Relaxed structures from a DFT study of the reaction O-Ti(OiPr)3* + H2O → O-Ti(OH)(OiPr)2* + iPrOH (co-reactant's ligand exchange; following O-H* + Ti(OiPr)4 → O-Ti(OiPr)3* + iPrOH; the grafted Ti is bonded to one O and two OH of the surface) on hydroxylated α-Al2O3(0001), with 15.3 bridging OH per nm²

They can include metastable forms, forms that only their symmetry keeps from distorting, and reference structures, such as a clean host or a free molecule. Many lattices were held, and may come from another functional. Learned potentials proposed many of the starting structures, and made any amorphous part.

A slab (49 Al, 6 C, 35 H, 87 O and 1 Ti atoms), relaxed in r2SCAN+rVV10 with the first 35 atoms held:
178
Lattice="12.5758 0 0 -6.2879 10.891 0 0 0 25" pbc="T T F"
Al 0.001 0 6
Al 8.085 1.556 6
Al 3.594 3.112 6
Al -0.897 4.668 6
Al 7.187 6.224 6
Al 2.696 7.78 6
Al -1.796 9.335 6
O 11.002 0.59 6.137
O 1.299 1.069 6.137
O 3.871 1.453 6.137
O 6.511 2.146 6.137
O 9.383 2.625 6.137
O -0.621 3.009 6.137
O 2.019 3.702 6.137
O 4.892 4.181 6.137
O 7.464 4.565 6.137
O -2.472 5.258 6.137
O 0.401 5.737 6.137
O 2.972 6.121 6.137
O 5.612 6.814 6.137
O -4.091 7.293 6.137
O -1.519 7.677 6.137
O 1.121 8.369 6.137
O 3.994 8.848 6.137
O 6.565 9.233 6.137
O -3.37 9.925 6.137
O -0.498 10.404 6.137
O 2.074 10.789 6.137
Al 5.391 1.038 7.002
Al 0.899 2.594 7.002
Al 8.984 4.149 7.002
Al 4.492 5.705 7.002
Al 0.001 7.261 7.002
Al -4.491 8.817 7.002
Al 3.594 10.373 7.002
Al 2.695 0.516 7.279
Al 10.779 2.073 7.28
Al 6.291 3.63 7.278
Al 1.797 5.19 7.274
Al -2.695 6.744 7.278
Al 5.391 8.298 7.28
Al 0.899 9.855 7.28
O 4.273 0.071 8.284
O 6.785 0.56 8.279
O 9.599 0.931 8.278
O -0.215 1.621 8.282
O 2.294 2.113 8.277
O 5.106 2.486 8.279
O 7.871 3.175 8.281
O 10.384 3.666 8.279
O 0.613 4.041 8.274
O 3.381 4.732 8.268
O 5.894 5.224 8.274
O 8.704 5.596 8.277
O -1.118 6.293 8.273
O 1.397 6.787 8.273
O 4.213 7.156 8.27
O 6.975 7.845 8.277
O -3.094 8.341 8.276
O -0.287 8.716 8.277
O 2.478 9.403 8.28
O 4.991 9.892 8.277
O -4.776 10.268 8.28
Al 3.594 3.115 9.131
Al -0.901 4.67 9.142
Al 8.088 1.55 9.155
Al 7.195 6.222 9.151
Al 2.701 7.784 9.16
Al -1.801 9.338 9.155
Al 6.286 10.884 9.154
Al 5.385 1.039 9.614
Al 0.896 2.583 9.598
Al 8.983 4.144 9.612
Al 4.508 5.71 9.591
Al -0.009 7.278 9.598
Al -4.495 8.814 9.612
Al 3.588 10.362 9.615
O 2.203 3.613 10.44
O 0.203 5.631 10.43
O 2.977 6.345 10.412
O 8.358 0.122 10.462
O 11.185 0.47 10.467
O 1.103 0.96 10.473
O 3.849 1.682 10.469
O 6.692 2.035 10.47
O 9.204 2.518 10.471
O -0.601 3.223 10.483
O 4.707 4.075 10.455
O 7.467 4.784 10.463
O -2.278 5.131 10.466
O 5.811 6.695 10.451
O 8.311 7.181 10.461
O -1.523 7.908 10.457
O 1.3 8.25 10.469
O 3.796 8.733 10.466
O 6.557 9.444 10.465
O -3.192 9.816 10.471
O -0.689 10.303 10.468
Al 1.8 5.245 11.267
Al 2.679 0.517 11.404
Al 10.787 2.063 11.396
Al 6.296 3.627 11.398
Al -2.678 6.736 11.383
Al 5.373 8.267 11.405
Al 0.903 9.85 11.388
Al 8.065 1.575 11.727
Al 3.585 3.131 11.679
Al -0.89 4.677 11.714
Al 7.179 6.239 11.715
Al -1.822 9.37 11.726
Al 6.242 10.853 11.72
Al 2.647 7.765 11.765
O 4.219 7.303 12.518
O 4.039 0.006 12.623
O 6.939 0.442 12.607
O 9.607 1.108 12.568
O 2.348 2.098 12.566
O 5.091 2.658 12.567
O 7.657 3.096 12.628
O -1.975 3.544 12.631
O 0.708 4.312 12.612
O 3.22 4.685 12.584
O 6.027 5.117 12.581
H 3.988 5.297 12.556
O 8.721 5.759 12.567
O -1.286 6.208 12.586
O 1.599 6.569 12.615
H -0.532 6.825 12.613
O 6.774 7.752 12.62
O -2.934 8.217 12.609
H 7.524 8.37 12.644
O -0.281 8.882 12.569
O 2.254 9.307 12.632
O 5.112 9.744 12.598
O -4.774 10.45 12.571
H 4.778 0.638 12.675
O -0.449 1.464 12.66
H 0.406 1.906 12.727
H 1.076 3.41 12.654
H 8.394 3.73 12.665
H 3.035 9.889 12.659
H 7.335 0.154 13.435
H -2.543 7.941 13.443
H 9.778 1.342 13.48
H 2.508 2.162 13.525
H 5.208 2.91 13.485
H -1.572 3.259 13.457
H 6.322 4.887 13.466
H 8.861 6.035 13.474
H 4.267 7.212 13.48
H -0.092 9.14 13.472
H 5.426 9.432 13.451
H -4.573 10.65 13.486
Ti 1.875 5.435 14.136
O 2.144 3.657 14.802
H -0.8 7.426 14.834
H -1.968 5.251 14.902
O 3.331 6.329 14.927
O 0.54 5.947 15.218
H 0.476 1.653 15.342
H -0.334 3.205 15.617
C -0.565 6.705 15.635
H 3.126 6.862 15.7
C -1.767 5.794 15.829
H 2.971 1.434 15.96
C 0.418 2.517 16.014
C 1.767 3.219 16.089
H -2.653 6.379 16.099
C 2.858 2.301 16.622
H -1.574 5.076 16.632
H 3.813 2.83 16.658
H 0.641 8.14 16.714
H 1.673 4.083 16.769
C -0.198 7.464 16.9
H 0.087 2.172 16.999
H -1.046 8.056 17.255
H 2.619 1.938 17.627
H 0.088 6.761 17.687
